First-principles data

8H-ZnS (#186), Mo-on-Zn substitution (site 2 of 4), sublattice concentration 1/24 by BEEF-vdW (remark: doubtful: it includes the strain energy of another functional's geometry) => substitutional energy 3.46 eV
Zr2Ti3Si4 (#14), (010) facet, 13.5 Å thick film by r2SCAN+SOC (remark: doubtful: it includes the strain energy of another functional's geometry) => surface formation energy 2.47 J/m2